CsHTe (P2₁/m) by DFT-r2SCAN → lowest zone-center optical phonon frequency (negative if imaginary) 17.58 1/cm, one-third of the trace of the high-frequency dielectric tensor 3.084, n_avg (long-wavelength limit, mean over directions) 1.756
BaIn₂PbCl₆ (R3), at the lattice parameters of SrIn₂PbCl₆ by DFT-r2SCAN → lowest zone-center optical phonon frequency (negative if imaginary) 30.91 1/cm
ordered Na₀.₅Li₁.₅Te (P-4m2) by DFT-r2SCAN → E_f -1.17 eV atom⁻¹
TiNb2Al9 (Fmmm), at 10 GPa by DFT-r2SCAN → average DOS within approximately ±0.4 eV of the Fermi level 0.254 states/eV per atom
Cu₂HgGeTeS₂Se (Cm) by PET-MAD-S 1.6 (machine-learned potential) → E_f -0.29 eV atom⁻¹
ordered Ge₀.₅Si₀.₅C (R3m), sheared by +3.6% between the [1-100] and [0001] axes by WC → calculated band gap 0.00 eV
In₂SnSe₅ (P1) by HISS → calculated band gap 2.24 eV
Cs₂AcLaTeS₃ (Pm) by MACE-MPA-0+D3(BJ) (machine-learned potential) (remark: without LO-TO splitting) → maximum zone-center phonon frequency (no LO-TO splitting) 223 1/cm
Ga₂SbN₂As (P3m1) by DFT-PBEsol → elastic tensor component C33 153.4 GPa, elastic tensor component C44 44.54 GPa, direction-averaged Drude plasma frequency 2.994 eV, Drude plasma frequency for light polarized in the basal plane 3.640 eV, c-axis unscreened plasma energy 0.625 eV, (ρλ)_avg over directions 35.82 10⁻¹⁶ Ω m²
Cs₂AuAs (Cmcm), +1.5% biaxial strain parallel to (001) by DFT-HSE06 → calculated band gap 1.51 eV
Ir₂PdGa₃ (P4/mmm) by DFT-HSE06 → elastic tensor component C33 247.5 GPa, elastic tensor component C44 63.07 GPa, Poisson's ratio (Voigt–Reuss–Hill average) 0.345, polycrystalline longitudinal sound velocity 4.684 km s⁻¹, transverse sound velocity v_t of the polycrystalline aggregate 2.279 km s⁻¹, θ_D from elastic constants 315.6 K
ThCr2Si2-type GdIr₂Si₂, +1% biaxial strain parallel to (001) by DFT-HSE06 → average DOS within approximately ±0.4 eV of the Fermi level 0.245 states/eV per atom, highest spin magnetic moment among all atomic sites 7.140 μB, E(ε) − E(0) 4.279 meV per atom, mean in-plane stress (negative in compression) 4.089 GPa
cubic perovskite CsMgCl3 (Pm-3m) by BEEF-vdW → bulk modulus K 29 GPa
K3ClI2 (P-3m1) by MACE-MPA-0 (machine-learned potential) → lowest zone-center optical phonon frequency (negative if imaginary) 39.79 1/cm
CdZn₄S₂Te₃ (R3m) by rVV10+U → electron band mass 0.09 m0
Ti₃GaC (Cmcm), uniaxial strain ε = -1.6% along [001] by DFT-r2SCAN → average DOS within approximately ±0.2 eV of the Fermi level 0.616 states/eV per atom, E(ε) − E(0) 3.487 meV per atom, tension-positive uniaxial stress -5.037 GPa
RbNaS (P4/nmm) by PET-MAD-S 1.6 (machine-learned potential) → average lattice thermal conductivity at 300 K 1.878 W/mK, lattice thermal conductivity κ_⊥ (normal to c) at 300 K 2.101 W/mK, lattice thermal conductivity parallel to c (300 K) 1.432 W/mK, mean phonon thermal conductivity κ_ph at 300 K, excluding phonon-isotope scattering 1.883 W/mK
Y₄N₂Br₃Cl₃ (Cm) by DFT-HSE06 → hole eff. mass (directional harmonic avg.) 2.618 m0, ΔH_mix relative to Y₂NCl₃ (C2/m) and Y₂NBr₃ (C2/m) -0.222 meV per atom
Cs₂Se (Fdd2) by EV93 → calculated band gap 2.44 eV
NaLuAs₂O₇ (C2) by r2SCAN+D3(BJ) → one-third of the trace of the high-frequency dielectric tensor 2.957, n_avg (long-wavelength limit, mean over directions) 1.720
NbCo2Zn (Fm-3m) by N12 (remark: without LO-TO splitting) → maximum zone-center phonon frequency (no LO-TO splitting) 234 1/cm
MgCdRh₂Ge (Cm) by HSE12s → V/N 17.1 Å3/atom
SrRhZn (P-6m2) by PET-OMat-S (machine-learned potential) → V/N 23.8 Å3/atom
Mg₂BN₂I (C2/c) by DFT-PBEsol → electron band mass 0.29 m0